When the gas-phase reaction SnH2(OH2) → SnH2 + H2O is calculated with PBE0-D3(BJ), the Sn-O distance to the leaving ligand in the reactant is 2.455 Å, the total Wiberg-Mayer bond order to the leaving ligand is 0.27, the relaxed force constant of the bond that breaks is 44 N/m, the Bader charge on the leaving ligand in the reactant is 0.05 e and the electronic dissociation energy to unrelaxed fragments is 60 kJ/mol.
When the gas-phase reaction SnF(OH)3 → SnF(OH)2 + OH is calculated with PBE0-D3(BJ), the Sn-O distance to the leaving ligand in the reactant is 1.937 Å, the total Wiberg-Mayer bond order to the leaving ligand is 0.77, the relaxed force constant of the bond that breaks is 356 N/m, the Bader charge on the leaving ligand in the reactant is -0.61 e and the electronic dissociation energy to unrelaxed fragments is 370 kJ/mol.